Simulation summary

Q: What does r2SCAN give for the H-decorated V_P near the In-terminated interface of Al₂O₃ on InP(001) (2.0 Å below interface 1 on the InP side, top Al₂O₃/cation-terminated InP(001) interface) (remark: one site in one model; one charge is only metastable; includes a wider rearrangement of the stack; its depth differs with its charge; the same calculation in HSE06 missed its lab check)?
A: The ε(0/-1) − E_VBM, InP is 1.14 eV and the ε(-1/-2) − E_VBM, InP is 1.40 eV.